H2S on W(110) with one threefold-hollow O per two surface W atoms in a (2×1) arrangement, coverage 0.88 per nm², intact by r2SCAN+rVV10 (remark: at best metastable, as a reacted form is lower in r2SCAN+rVV10) -> shortest S-W bond length between adsorbate and surface 2.57 Å, largest change in S–H bond distance upon adsorption 0.014 Å
amorphous In2O3, O atom (bonded to 4 In; 3.23 Å from the defect) at an O vacancy (charge 0; the missing O was bonded to 3 In; nearest metals In at 1.5 Å, In at 2.0 Å, In at 2.3 Å, In at 3.4 Å and In at 3.6 Å) by HSE06 on r2SCAN geometries (remark: such values missed their lab check; a learned potential made the glass; it may ionize in a larger cell) -> ¹⁷O C_Q -3.33 MHz
dissociation of SiI3N(C(CH3)(NCH3))(CH3)* into Me-amd* and SiI3* on Si-terminated NiSi2(111), Me-amd: N,N'-dimethylacetamidinate by RPBE//rev-vdW-DF2 (remark: a lower, chelated state may have been missed; only an estimate, as no saddle converged; the reactant is unbound in this method, so this means little) -> energy barrier for the surface reaction from the adsorbed initial state 0.06 eV
anatase TiO2(001) with a terminal hydroxyl coverage of 4.7 OH/nm², reaction O-H* + TiCl4 → O-TiCl3* + HCl (first ligand exchange), 1.28 nm² cell by r2SCAN+rVV10 (remark: this method missed its lab check on barriers; other bonds change too) -> ΔE‡ measured from the infinitely separated reactants -0.59 eV, Eb,rev referenced to the adsorbed products 0.03 eV
reaction Rh(OH)2(g) → Rh(OH)(g) + OH(g) by PBE0-D3(BJ)//ωB97X-D3(BJ) (remark: not checked against measurements) -> bond dissociation energy D_0 3.31 eV
SnF4(001), reaction SnH* + 3 F* → Sn vacancy + SnHF3(g) at a top Sn atom (originally bonded to 6 F), 1.65 nm² cell by RPBE//r2SCAN+rVV10 (remark: not checked against measurements; a state may be metastable) -> etch product desorption energy 1.47 eV
otherwise adsorbate-free GaN(11-20) surface, reaction CH3* → CH2* + H* (decomposition of an adsorbed fragment; the group's H moves to a surface N atom that is three or more bonds from its site, and its C atom bonds to a surface Ga atom that is two bonds from its site) at two bonded surface atoms (Ga-CH3 and N-H), 1.14 nm² cell by r2SCAN+rVV10 -> zero-point vibrational energy (ZPVE) correction to the reaction energy 0.02 eV
α-Al2O3 (R-3c), interstitial N, charge 0, spin 1/2, about C1 symmetry, nucleus: N with 1 O at 1.31 Å and 3 Al at 1.87 to 2.04 Å, part of the defect and with the most spin by PBEsol on HSE06 geometries -> isotropic ¹⁴N hfcc 8.41 MHz, ¹⁴N anisotropic hyperfine constant b (A∥ = a + 2b) 24.3 MHz, ¹⁴N nuclear quadrupole coupling constant -5.60 MHz, Voronoi spin population of the atom 0.438 electrons
R3m InGaZnO4 with 11.1% of the Ga atoms replaced by Ge (1.4×10²¹ cm⁻³), crystal with Ga and Zn in separate layers, periodic array of neutral dopants, at the undoped r2SCAN lattice, no spin-orbit coupling by TASK on r2SCAN geometries (remark: the same calculation in HSE06 missed its lab check) -> electron optical mass parallel to c for the rigid-band host at equal carrier concentration 0.557 m₀, m*_opt ⊥ c (undoped host, rigid bands, same n) 0.444 m₀
gaseous SiF3I, 10 Pa in 100 Pa of N2 by unimolecular rate theory on ωB97M(2)//PBE0-D3(BJ) (remark: the same calculation in ωB97M-V missed its lab check on main-group rates) -> log10 of an upper bound on the summed rates of all one-step unimolecular decomposition channels in s⁻¹ at 100 °C -30.1, log10 of an upper bound on the summed rates of all one-step unimolecular decomposition channels in s⁻¹ at 200 °C -20.7, log10 of an upper bound on the summed rates of all one-step unimolecular decomposition channels in s⁻¹ at 300 °C -14.7, log10 of an upper bound on the summed rates of all one-step unimolecular decomposition channels in s⁻¹ at 400 °C -10.6
polar orthorhombic (Pca21) Hf0.5Zr0.5O2 with La on 12.5% of the cation sites and W on 6.25% of the cation sites, stress-free, one quasi-random Hf13Zr13La4W2O64 cell, single domain, axis 1 the long one and 3 along the polarization as counted from fluorite by PBEsol (remark: not checked against measurements) -> stiffness tensor element c11 272 GPa, stiffness tensor element c22 325 GPa, stiffness tensor element c33 328 GPa, stiffness tensor element c23 127 GPa, stiffness tensor element c13 95 GPa, stiffness tensor element c12 117 GPa
SiCl2OC(CH3)(CHC(CH3)(O)) adsorbed on Ru/Si-terminated CsCl-type RuSi(110) by RPBE//rev-vdW-DF2 (remark: the same calculation in rev-vdW-DF2 missed its lab check) -> formation energy against CH4(g), H2O(g), SiH4(g), HCl(g) and H2(g) 4.45 eV
gas-phase reaction CuF2 → CuF + F by r2SCAN-D4//PBE0-D3(BJ) (remark: the program warned about an electronic state) -> bond dissociation energy at 298 K (as an enthalpy) 387.0 kJ mol⁻¹
bond scission of adsorbed CHCCH that gives CHC* and CH* on the Si-terminated (111) surface of CoSi2 by harmonic transition-state theory on r2SCAN+rVV10//rev-vdW-DF2 (remark: the same calculation in rev-vdW-DF2 missed its lab check on barriers) -> log₁₀ of the forward rate constant kf (s⁻¹) at 200 °C -2.5, log₁₀ of the forward rate constant kf (s⁻¹) at 300 °C 0.2, log₁₀ of the forward rate constant kf (s⁻¹) at 400 °C 2.1, log10 of the reverse reaction rate per site in s⁻¹ at unit coverages and 300 °C 8.0
HCN on Si-terminated hexagonal MoSi2(10-11) by RPBE//rev-vdW-DF2 (remark: the same calculation in rev-vdW-DF2 missed its lab check) -> adsorption energy ΔE_ads (exothermic negative) -1.16 eV, reaction energy to form it from the gases CH4, NH3 and H2 2.04 eV
the gas-phase reaction Te(iPr)Cl → TeCl + iPr by a collision-limit estimate on ωB97M-V//PBE0-D3(BJ) (remark: not checked against measurements; spin-orbit coupling is treated only roughly) -> log10 k∞ (s⁻¹), upper bound, 200 °C -3.7, log10 k∞ (s⁻¹), upper bound, 300 °C 0.2, log10 k∞ (s⁻¹), upper bound, 400 °C 2.9
clean Ru(0001) surface, bis(ethylcyclopentadienyl)ruthenium adsorbed on a full inhibitor layer of methoxytrimethylsilane (bound by SiMe3(OMe) → SiC4H11O* + ½ H2; 2.5 per nm²), 1.57 nm² cell, gas at 10 Pa by transition-state theory on r2SCAN+rVV10 (remark: not checked against measurements; with estimated vibrations) -> common logarithm of the fraction of sites occupied by the intact molecule at equilibrium at 250 °C, disregarding reactions -8.4
amorphous Nb2O5, one H2 molecule, at one cell's lowest site, centred 2.62 Å from the nearest atom of the undisturbed glass, closest contact H to O 2.45 Å by r2SCAN on r2SCAN+rVV10 geometries (remark: not checked against measurements; a learned potential made the glass) -> dissolution energy (referenced to the free gas, negative if favorable) -0.10 eV
rock salt MgO, Sr_Mg defect, neutral by PBEsol -> onsite force constant Φii of the strontium atom along any direction 19.4 eV/Å²
the reaction AlH2(N(CH3)2)* → AlH2* + N(CH3)2* on Al/Ni-terminated NiAl(110) by harmonic transition-state theory on RPBE//rev-vdW-DF2 -> log₁₀ of the forward rate constant kf (s⁻¹) at 200 °C 0.9, log₁₀ of the forward rate constant kf (s⁻¹) at 300 °C 3.0, log₁₀ of the forward rate constant kf (s⁻¹) at 400 °C 4.5, log10 of the reverse reaction rate per site in s⁻¹ at unit coverages and 300 °C 9.6, log₁₀ of the surface reaction probability per collision from the gas phase at 300 °C -3.5
Al (Fm-3m), free-standing (111) nanofilm (thickness 1.15 nm), 5 atomic layers, with 7.3 Cl atoms/nm² adsorbed in an ordered layer on the top face by PBEsol on rescaled r2SCAN geometries (remark: not checked against measurements; the adsorbed atoms are so close that they probably repel and overlap) -> chlorine adsorption energy ΔE_ads per adatom (referenced to ½ Cl2, negative if favorable, without zero-point correction) -1.61 eV
reactant complex of the gas-phase ligand exchange MoO2Br2 + Al(N(CH3)2)3 → MoO2(N(CH3)2)Br + Al(N(CH3)2)2Br, singlet by PBE0-D3(BJ)//ωB97X-D3(BJ) (remark: not checked against measurements) -> enthalpy change from the free reactants at 298 K -131.1 kJ mol⁻¹
clean Co(0001) surface, Si atom (in SiH; bonded to H, and to 3 Co of the surface) of reacted SiH2I2 (split into SiH (on Co), H (on Co) and 2 × I (on Co)), coverage 1.19 per nm² by PBEsol ΔSCF on r2SCAN+rVV10 geometries (remark: not checked against measurements; other products may be lower) -> Si 2p3/2 CLS (reference: Si bonded to 2 H and 2 I in SiH2I2 gas, adsorbate-free surface WF added) -3.72 eV
decomposition of surface-bound O2 to 2 surface-bound oxygen atoms on Rh(111) already carrying 6.0 O per nm², 1.01 nm² cell by optB88-vdW//rev-vdW-DF2 (remark: the same calculation in rev-vdW-DF2 missed its lab check on clean surfaces' barriers) -> energy barrier for the surface reaction from the adsorbed initial state 0.40 eV, Ea,rev (from separately adsorbed products) 2.33 eV, transition-state energy relative to that on the clean surface, both referenced to the gas phase 0.69 eV
clean Ge(001)-2×1 terminated by a monolayer of Si, reaction SiH4(g) → SiH3* + H* (dissociative adsorption) at the two atoms of one dimer (bare Si and bare Si), 2.56 nm² cell by rev-vdW-DF2//r2SCAN+rVV10 (remark: not checked against measurements) -> adsorption energy before reaction, E(adsorbed) − E(separated) -0.30 eV, E(product) − E(separated reactants) -1.91 eV
gaseous S2Cl2, name: disulfur dichloride by ωB97M-V//ωB97X-D3(BJ) (remark: not checked against measurements; spin-contaminated) -> anion vertical detachment energy 3.44 eV
Si(100)-(2×1) slab fully H-capped at the dimers, one H per dimer atom, etch step (*Si)2(*SiH)GeF + HF(g) + H2O(g) → (*Si)(*SiH)GeF2 + *SiH + H2O(g) (HF breaking the Ge-Si back bond, with H2O as the proton's relay; Ge in place of the reacting Si atom), 1.18 nm² cell by r2SCAN+rVV10 (remark: not checked against measurements) -> co-adsorption energy of both molecules before reaction (negative if bound) -1.05 eV, ΔE (separated reactants → separated products) -0.07 eV, energy of reaction from the isolated reactants to the adsorbed products, without desorption -0.54 eV, desorption energy (E_des) of the gas-phase product 0.47 eV
single gas-phase pair of neutral Ar and Tl atoms, lowest electronic state found, the interaction energy over the bare nuclei's repulsion by scalar-relativistic r2SCAN (remark: not checked against measurements; lacks spin-orbit coupling, which matters here) -> screening function of the repulsive pair potential at 1.6 Å 0.00141, screening function of the repulsive pair potential at 1.8 Å 0.000789, screening function of the repulsive pair potential at 2 Å 0.000438, screening function of the repulsive pair potential at 2.2 Å 0.000239, screening function of the repulsive pair potential at 2.4 Å 0.000126, screening function of the repulsive pair potential at 2.6 Å 6.22e-05
SrTiO3 crystallized in a perovskite lattice, (110) film clamped to the lattice of SrRuO3, space group Cc, pseudocubic axes a ≤ b, single domain at 0 K and fixed strain by PBEsol (remark: the same calculation in r2SCAN+rVV10 missed its lab check; a very soft mode makes the permittivity uncertain normal to the film; functionals disagree over twofold along one direction; functionals disagree on how polar it is; the cell is polar, so this may be a frozen ferroelectric's response; omits the quantum motion that keeps real SrTiO3 non-polar) -> smallest eigenvalue of the static dielectric tensor 132, intermediate principal value of the static permittivity tensor 275, maximum principal static relative permittivity 280
gaseous InH2(SMe), name: dihydrido(methanethiolato)indium by PBE0-D3(BJ)//ωB97X-D3(BJ) (remark: not checked against measurements) -> first vertical ionization energy 8.88 eV, adiabatic IP 8.38 eV, vertical first electron affinity 0.20 eV, AEA 0.75 eV, anion vertical detachment energy 1.50 eV
initially clean Ni(111) after adsorption of 28.9 H atoms per nm², removal of one surface atom as Ni(g), 0.62 nm² cell by rev-vdW-DF2//r2SCAN+rVV10 (remark: not checked against measurements; an upper bound; its electronic state is in doubt) -> lowest removal energy found among the sites, with any ligands supplied by the surface 5.67 eV
beta-Si3N4 (P63/m), C on Si's site next to P on Si's site, charge 0, C1 symmetry, local vibrational mode: the 3rd highest of 4, mostly of atoms other than the defect's P and C, in a phonon gap by r2SCAN -> proportion of the vibrational mode's kinetic energy carried by an N neighbour 1.46 Å away from the C of the defect (greater share of 2 such neighbours) 0.39, kinetic energy fraction of the mode localized on a Si atom near the defect 0.08, proportion of the vibrational mode's kinetic energy carried by an N neighbour 1.69 Å away from the P of the defect (greater share of 2 such neighbours) 0.07, proportion of the vibrational mode's kinetic energy carried by an N neighbour 1.69 Å away from the P of the defect (lesser share of 2 such neighbours) 0.07, KE(defect P)/KE(mode) 0.04, normalized kinetic energy distribution (KED) weight in the mode for a neighboring N atom 1.45 Å away from the defect's C 0.04